Compound; Symmetry; Case; Functional; Remark; Result
gas-phase protolysis NiCp2 + PH3 → Ni(PH2)Cp + CpH; -; -; ωB97X-D3(BJ); -; "H-C distance (new bond, second product) 1.11 Å; Mayer bond order of the new H-C bond in the second product 0.92"
wurtzite GaN; P63mc; Al on Ga's site next to Mg on Ga's site, charge 0, spin 1/2, about C1 symmetry, nucleus: Ga with 4 N at 1.91 to 1.96 Å, 1.91 Å from the atom with the most spin, the higher in isotropic coupling's size of 2 such; hybrid DFT (HSE06); "may not be the lowest state of this charge; not fully relaxed; the cell is far too small for this state; the isotropic part lacks core polarization"; "A_iso(⁶⁹Ga) -34.4 MHz; dipolar hyperfine coupling T(⁶⁹Ga) (A∥ = A_iso + 2T) 0.60 MHz"
aqueous reaction of water with the SiO₂ model cluster SiF₃-OSiH₃ that breaks the Si–O bond; -; with 1 more explicit water, in pure H2O, adduct-forming associative path; LC-ωPBE-D3(BJ)/SMD//B3LYP-D4; "this method missed its lab check; the change with temperature is unreliable"; "log10 of the pseudo-first-order Eyring rate constant per bond in s⁻¹ at 80 °C in pure water 3.8; log10 of the pseudo-first-order Eyring rate constant per bond in s⁻¹ at 160 °C in pure water 4.0"
amorphous In-Ga mixed oxide with a molar In-to-Ga ratio of 1:1; -; "Ga atom (bonded to 4 O; 3.36 Å from the defect) at interstitial H (charge -1; as H on metal; nearest metals In at 1.7 Å, Ga at 2.7 Å, In at 2.8 Å, Ga at 2.8 Å and Ga at 3.4 Å)"; DFT (r2SCAN); "such values missed their lab check; a learned potential made the glass; usually not the lowest form at this charge"; "⁷¹Ga QCC (C_Q) -17.9 MHz; η (EFG) 0.44"